DFT results

r2SCANh run on Sc₂Hf₃Co₃Cu₂Ge₂Sb₃ (#160) finished: V/N = 17.8 A^3/atom
r²SCAN run on BaPt2Zn2 (I4/mmm) finished: V/N = 20.9 A^3/atom
r²SCAN run on Li6Ta7N14 (R-3) finished: V/N = 10.8 A^3/atom
r2SCANh run on Zn16PbSn15As8P24 (P1) finished: V/N = 23.2 A^3/atom